Simulation summary

MoGeSi (P4/nmm) by r²SCAN → cell volume per atom 15.2 Å3/atom